Calculated properties

[GaI(H2O)5]2+ (solvent: water), geometry: octahedral, multiplicity: 1 by ωB97M-V/SMD//B3LYP-D4 with no outer waters => WBO(Ga–I) 0.90, smallest WBI between Ga and a coordinated water molecule 0.36, largest Wiberg index between gallium and any aqua ligand 0.38